Calculated properties

CdAlAsTe [No. 160] / r²SCAN / density: 5.028 g/cm³ / mean distance to the nearest neighbour: 2.581 Å / lattice constant a: 4.237 Å / lattice constant c: 21.80 Å / mean distance from the As site to its 4 nearest neighbours: 2.554 Å
platinum titanium molybdenum sulfide PtTiMoS6 [No. 156] / r²SCAN+rVV10 / density: 5.201 g/cm³ / mean distance to the nearest neighbour: 2.410 Å / lattice constant a: 3.407 Å / lattice constant c: 16.88 Å / mean distance from the Ti site to its 6 nearest neighbours: 2.420 Å
Ba2MnZnO2SeS [P3m1] / HSE / density: 4.887 g/cm³ / mean distance to the nearest neighbour: 2.231 Å / lattice constant a: 4.157 Å / lattice constant c: 24.43 Å / mean distance from the Ba site to its 3 nearest neighbours: 2.540 Å
intermetallic Rh5MgAl4 [No. 123] / r²SCAN / density: 7.969 g/cm³ / mean distance to the nearest neighbour: 2.563 Å / lattice constant a: 2.990 Å / lattice constant c: 15.07 Å / mean distance from the Mg site to its 14 nearest neighbours: 2.822 Å
NbPt2SSe5 [No. 8] / r²SCAN+D3(BJ) / density: 7.796 g/cm³ / mean distance to the nearest neighbour: 2.476 Å / lattice constant a: 18.45 Å / lattice constant b: 3.603 Å / lattice constant c: 5.833 Å / β of the conventional cell: 90.69 °
c-Hf3N4, +1.5% biaxial strain in the (110) plane / HSE / density: 12.83 g/cm³ / mean distance to the nearest neighbour: 2.183 Å / shortest distance from Hf to its first shell of neighbours: 2.181 Å / longest distance from Hf to its first shell of neighbours: 2.528 Å / strain normal to the (110) plane: -0.961 %; vs expt.: unstrained Hf3N4 (cubic (c-Hf3N4), I-43d): density 13.06 g/cm³
Y3AlTe6 [R-3] / r²SCAN / density: 5.362 g/cm³ / mean distance to the nearest neighbour: 2.909 Å / lattice constant a: 7.494 Å / lattice constant c: 20.23 Å / mean distance from the Y site to its first shell of neighbours: 3.132 Å
manganese iridium rhodium selenide Mn3IrRhSe8 [No. 8], at 4 GPa / GGA-PBEsol (remark: not the ground state) / density: 8.014 g/cm³ / mean distance to the nearest neighbour: 2.412 Å / shortest distance from Ir to its first shell of neighbours: 2.389 Å / longest distance from Ir to its first shell of neighbours: 2.589 Å / change in volume: -16.30 %
intermetallic La3Cu4In4 [No. 217] / r²SCAN / density: 7.406 g/cm³ / mean distance to the nearest neighbour: 2.731 Å / lattice constant a: 7.973 Å / mean distance from the In site to its 4 nearest neighbours: 2.676 Å
NaCaPbNbO6 [No. 216] / HSE / density: 5.713 g/cm³ / mean distance to the nearest neighbour: 2.151 Å / lattice constant a: 8.112 Å / mean distance from the Ca site to its 12 nearest neighbours: 2.869 Å
yttrium copper sulfide YCuS2 [No. 166] / HSE / density: 3.519 g/cm³ / mean distance to the nearest neighbour: 2.289 Å / lattice constant a: 4.086 Å / lattice constant c: 21.20 Å / mean distance from the Y site to its 6 nearest neighbours: 2.740 Å
cadmium mercury zinc telluride CdHgZnTe3 [No. 156] / GGA-PBEsol / density: 6.544 g/cm³ / mean distance to the nearest neighbour: 2.724 Å / lattice constant a: 4.494 Å / lattice constant c: 11.04 Å / mean distance from the Te site to its 4 nearest neighbours: 2.757 Å
bismuth lead fluoride BiPbF7 [No. 2] / r²SCAN+rVV10 / density: 6.667 g/cm³ / mean distance to the nearest neighbour: 2.067 Å / lattice constant a: 4.753 Å / lattice constant b: 7.267 Å / lattice constant c: 8.543 Å / mean distance from the Bi site to its 6 nearest neighbours: 2.008 Å
CsBiS2 [R3m] / GGA-PBEsol / density: 5.686 g/cm³ / mean distance to the nearest neighbour: 2.983 Å / lattice constant a: 4.131 Å / lattice constant c: 24.07 Å / mean distance from the S site to its 3 nearest neighbours: 2.844 Å
lead tin selenide Pb7SnSe8 [No. 225], -0.5% biaxial strain in the (001) plane / HSE / density: 7.923 g/cm³ / mean distance to the nearest neighbour: 3.051 Å / shortest distance from Se to its first shell of neighbours: 3.029 Å / longest distance from Se to its first shell of neighbours: 3.110 Å / strain normal to the (001) plane: 0.102 %
intermetallic Ag2Cu7 [No. 162] / r²SCAN / density: 9.479 g/cm³ / mean distance to the nearest neighbour: 2.539 Å / lattice constant a: 4.586 Å / lattice constant c: 6.352 Å / mean distance from the Ag site to its 12 nearest neighbours: 2.662 Å